1. trigonal Zn2NiWRe2O14 [P-31c]: r2SCAN+rVV10 mass density 6.46 g/cc, decomposition energy (negative if stable) 63 meV per atom, cohesive energy 5.32 eV atom⁻¹
2. tetragonal CsAuI3 perovskite: r2SCAN+rVV10 mass density 5.83 g/cc, decomposition energy (negative if stable) -48 meV per atom, cohesive energy 2.61 eV atom⁻¹
3. monoclinic Ba4Au2Sc2HfO8 [C2/m]: r²SCAN mass density 7.46 g/cc, cohesive energy 6.10 eV atom⁻¹
4. rhombohedral YHf2Zr10C8O8 [R-3m]: r²SCAN mass density 6.51 g/cc, decomposition energy (negative if stable) 120 meV per atom, cohesive energy 7.52 eV atom⁻¹, D(EF) 0.12 per eV per atom
5. monoclinic Ti3TaC4 [C2/m]: r²SCAN mass density 7.44 g/cc, decomposition energy (negative if stable) 2 meV per atom, cohesive energy 7.52 eV atom⁻¹, D(EF) 0.22 per eV per atom
6. tetragonal CuPd2WTe4 [P-42m]: r2SCAN+rVV10 mass density 7.60 g/cc, decomposition energy (negative if stable) 112 meV per atom, cohesive energy 4.08 eV atom⁻¹, D(EF) 0.68 per eV per atom
7. hexagonal Ca5CuV3O13 [P63/m]: r²SCAN mass density 3.51 g/cc, decomposition energy (negative if stable) -20 meV per atom, cohesive energy 5.89 eV atom⁻¹
8. cubic Cs2NaYH6 [Fm-3m]: r²SCAN mass density 3.22 g/cc, decomposition energy (negative if stable) 64 meV per atom, cohesive energy 2.44 eV atom⁻¹